DFT results

tetragonal Mn2FeNi (P4/mmm) (-1.5% (100) biaxial strain) was studied in MEAM (force field), where its V/N equals 12.0 Å³/atom.
monoclinic Tl3AsSe2S (Cm) (uniaxial strain ∥ [001]: +0.8%) was studied in DFT-PBE, where its effective mass of electrons equals 0.35 m_0.